In1 P1 (F-43m), periodically ordered alloy containing 1 Ga_In per 4 In lattice sites, cell formula In3GaP4, SG P-43m, charge 0, shear plane (111), shear direction [11-2], other σ_ij = 0; r2SCAN; smallest indium–phosphorus separation at maximum stress between atoms that were neighbours at zero strain: 2.54 Å; largest separation of initially neighbouring indium and phosphorus atoms at the highest stress reached: 2.66 Å; smallest gallium–phosphorus separation at maximum stress between atoms that were neighbours at zero strain: 2.37 Å; largest separation of initially neighbouring gallium and phosphorus atoms at the highest stress reached: 2.45 Å